DFT results

| formula | symmetry | system | method | remark | formation energy [eV] |
|---|---|---|---|---|---|
| SnSiGe2 | Pm | neutral Si interstitial, 24-atom cell, from the pure elements | DFT-PBEsol | doubtful: it includes the strain energy of another functional's geometry | 2.50 |
| ordered Ge0.8125Si0.1875 | Cm, No. 8 | neutral hydrogen at an interstitial site (H_{i}), 32-atom supercell, Ge-rich conditions | optB88-vdW | doubtful: it includes the strain energy of another functional's geometry | 1.03 |
| Ge2Si | P3m1, No. 156 | neutral interstitial silicon (Si_{i}), 36-atom supercell, Si-rich conditions | DFT-PBEsol | doubtful: it includes the strain energy of another functional's geometry | 3.20 |
| Mo4Se5S3 | Cm | neutral Se vacancy (site 2 of 5), 24-atom cell, from the pure elements | PET-OMat-S (machine-learned potential) | doubtful: it includes the strain energy of another functional's geometry | 2.64 |